Calculated properties

Compound	Space group	Case	Method	Remark	Result
WMo₅Co₇	R3m, rhombohedral	Nb dopant on a W site (Nb_W), 1/4 substitution	PBEsol	-	lattice parameter a 4.695 Å; c-axis length 25.17 Å; average bond length at the dopant site (16 nearest neighbors) 2.778 Å; relative change in volume per atom 0.275 %
CdHg₂STe₂	C2, monoclinic	neutral Te-site vacancy (V_Te), 24-atom supercell, elemental reference states	r2SCAN	-	E_f 1.37 eV
Ga₃TeSeS	Cm, monoclinic	two-dimensional (2D) nanosheet, layer count 2	HISS+SOC	-	calculated band-gap energy 2.15 eV
In₂GaAl₂P₃Sb₂	C2, monoclinic	-	PBEsol	-	me* 0.08 m0
WP₂	Cmc2₁, orthorhombic	Se dopant on a W site (Se_W), 1/12 substitution	HSE06	-	substitution energy 4.19 eV
WMn₂Al	Fm3̄m, cubic	(110) surface plane, 4.1 Å slab	PBEsol	-	net magnetization 0.72 μB per atom
Ga₃Al₄BN₈	Cm, monoclinic	neutral Ga on the Al site (Ga_Al) (site 2 of 3), 32-atom supercell	r2SCAN	-	average outward movement of the atoms coordinating the defect site 0.044 Å; maximum host-atom displacement 0.058 Å
RhGaSe₃	-	two-dimensional (2D) nanosheet	HSE06	-	ionisation energy 6.05 eV
Ti₂Ru₃Ni₂Al₃	P4mm, tetragonal	-	r2SCAN+rVV10	doubtful: it includes the strain energy of another functional's geometry	ΔHf -0.73 eV atom⁻¹
Te₆AsP₇	Pm, monoclinic	-	rev-vdW-DF2	-	atomic volume 23.3 Å^3/atom
SnGe₃	R3̄, rhombohedral	(112̄0) surface plane, 15.5 Å slab	r2SCAN	-	mean nearest-neighbor separation 2.549 Å; slab thickness d between the centres of the outermost atoms 15.17 Å; closest atom–atom distance 2.452 Å
Si₃GeS₄	C2, monoclinic	-	EV93	-	me* 0.30 m0
TaNb₂WS₈	R3m, rhombohedral	Br dopant on a S site (Br_S) (site 5 of 8), 1/24 substitution	optB88-vdW	-	density of electronic states g(E) within roughly 0.4 eV on either side of the Fermi level 0.513 states/eV per atom
La₂Ni₄GaSi₃	P4̄m2, tetragonal	-	r2SCAN	-	lattice parameter a 4.103 Å; c-axis length 9.717 Å
CaHf3N4	P63/mmc	Na substituting for Ca, 1 in 6	r2SCAN	-	substitution energy 1.08 eV
TiNbMo	P3m1, trigonal	W dopant on a Mo site (W_Mo), 1/9 substitution	r2SCAN+rVV10	-	density of electronic states g(E) within roughly 0.4 eV on either side of the Fermi level 1.073 states/eV per atom
NaAg₄Cl₅	I4/mmm, tetragonal	(100) surface plane, 7.7 Å slab	PET-MAD-S 1.6+D3(BJ) (machine-learned potential)	-	surface formation energy 0.52 J/m^2
In3GaBi4	P-43m	Si substituting for Ga, 1 in 4	LDA	-	density of electronic states g(E) within roughly 0.4 eV on either side of the Fermi level 0.471 states/eV per atom
TaW₃	Immm, orthorhombic	(010) surface plane, 4.5 Å slab	HISS	-	WF 4.83 eV
CdHg₆ZnSe₈	P4̄2m, tetragonal	neutral Hg on the Se site (Hg_Se) (next to 3 Hg and 1 Zn), 32-atom supercell	HISS	-	calculated largest energy gap near the Fermi level 0.338 eV; calculated HOMO-LUMO gap 0.338 eV
HfWSi₂C₄	P3m1, trigonal	-	OFR2	-	density of electronic states g(E) within roughly 0.2 eV on either side of the Fermi level 0.317 states/eV per atom
MgCN₂	R3̄m, rhombohedral	Sb dopant on a C site (Sb_C), 1/8 substitution	HSE06	-	calculated largest energy gap near the Fermi level 1.348 eV; calculated HOMO-LUMO gap 1.348 eV; cell spin magnetic moment 1 μB; maximum atom-resolved spin moment 0.228 μB
Ti₂TaGe	P4/mmm, tetragonal	(110) surface plane, 4.7 Å slab	PBEsol+DMFT	-	largest screened d-shell local moment in the paramagnetic phase 0.299 μB; instantaneous d-shell moment (maximum over sites) 1.644 μB; mass enhancement m*/m 1.189
SnZrBr₆	C2/m, monoclinic	two-dimensional (2D) nanosheet, layer count 2	HSE06+D3	doubtful	me* 0.68 m0